DFT results

r2SCAN+U predicts that namansilite (MnNaSi2O6) has a zz component of the Na electric-field-gradient tensor in its principal axis system of 1.20 ×10²¹ V/m², an EFG asymmetry parameter η at the Na site of 0.63, a magnitude of CQ(Na) of 3.02 MHz, a highest NQR transition frequency for Na of 1.60 MHz, a zz component of the Mn electric-field-gradient tensor in its principal axis system of -4.48 ×10²¹ V/m² and an EFG asymmetry parameter η at the Mn site of 0.06.